| compound | case | functional | remark | result |
|---|---|---|---|---|
| O vacancy near the interface of SiO2 on the (0001) and (000-1) faces of 4H-SiC | 5.2 Å into the amorphous SiO2 from interface 1, the Si face, (0001), of 4H-SiC against SiO2, total charge 0, reaction: Si-Si + H2 → Si-H + H-Si | HSE06 + transition-state theory with a kT/h prefactor | one path at one site in one model; not checked against measurements | log10 of the ZPE-corrected forward rate constant in s⁻¹ at 125 °C -13.2; log10 of the ZPE-corrected forward rate constant in s⁻¹ at 400 °C -2.3; log10 of the ZPE-corrected reverse rate constant in s⁻¹ at 125 °C -28.2; log10 of the ZPE-corrected reverse rate constant in s⁻¹ at 400 °C -11.2 |
| a Si dangling bond (backed by two Si and one O) near the interface of SiO2 on Si0.75Ge0.25(001) strained to Si | 0.7 Å into the Si0.75Ge0.25 from interface 2, total charge 0, reaction: Si-H → bare Si + H in a nearby bond | r2SCAN + transition-state theory with a kT/h prefactor | one path at one site in one model; the same calculation in HSE06 missed its lab check | log10 of the ZPE-corrected forward rate constant in s⁻¹ at 125 °C -22.4; log10 of the ZPE-corrected forward rate constant in s⁻¹ at 400 °C -7.7; log10 of the ZPE-corrected reverse rate constant in s⁻¹ at 125 °C 4.0; log10 of the ZPE-corrected reverse rate constant in s⁻¹ at 400 °C 7.9 |
| •Si≡O_3 centre near the Si(001)/SiO2 interface (model 2) | 2.6 Å into the amorphous SiO2 from interface 1, total charge 0, reaction: Si-H + H2O → Si-OH + H2 | HISS + transition-state theory with a kT/h prefactor | one path at one site in one model; not checked against measurements | log10 of the ZPE-corrected forward rate constant in s⁻¹ at 125 °C -9.9; log10 of the ZPE-corrected forward rate constant in s⁻¹ at 400 °C -0.3 |
| missing O atom near the interface of amorphous SiO2 with amorphous InGaZnO4 | 5.9 Å into the amorphous SiO2 from interface 2, total charge 0, reaction: Si-Si + H2O → Si-OH + H-Si | HISS + transition-state theory with a kT/h prefactor | one path at one site in one model; not checked against measurements | log10 of the ZPE-corrected forward rate constant in s⁻¹ at 125 °C -11.7; log10 of the ZPE-corrected forward rate constant in s⁻¹ at 400 °C -1.4; log10 of the ZPE-corrected reverse rate constant in s⁻¹ at 125 °C -12.2; log10 of the ZPE-corrected reverse rate constant in s⁻¹ at 400 °C -1.7 |